Simulation summary

TiSbSe4 (No. 12), 2D slab, 1 ML | rVV10 | E_f: -0.5 eV atom⁻¹
Ag3AuIn8 (No. 89) | PET-OMat-S (machine-learned potential) | E_f: -0.1 eV atom⁻¹
NiPtS2 (No. 98) | PET-OMat-S (machine-learned potential) | E_f: -0.4 eV atom⁻¹
MgSc2SnO6 (No. 164) | PBEsol | E_f: -2.7 eV atom⁻¹
Sr2Ag4TeS3 (Amm2) | RPA@r²SCAN | E_f: -0.9 eV atom⁻¹
Pd2AsSe (No. 14) | PBEsol | E_f: -0.3 eV atom⁻¹
Ba3Mg6Pt3Ag2Au (No. 42) | r²SCAN | E_f: -0.6 eV atom⁻¹
Y2Ni6B (No. 225) | LDA (remark: doubtful: it includes the strain energy of another functional's geometry) | E_f: -0.4 eV atom⁻¹
CdHg2Te3 (No. 9) | r²SCAN+D3(BJ)-ATM+SOC (remark: doubtful: it includes the strain energy of another functional's geometry) | E_f: -0.3 eV atom⁻¹
Ba2AuO4 (No. 139) | PBEsol | E_f: -1.7 eV atom⁻¹
ZrSeTe (No. 11), 2D slab, 1 ML | r²SCAN+D3(BJ) | E_f: -1.2 eV atom⁻¹
ZrW2O8 (No. 12) | rSCAN (remark: doubtful: it includes the strain energy of another functional's geometry) | E_f: -2.7 eV atom⁻¹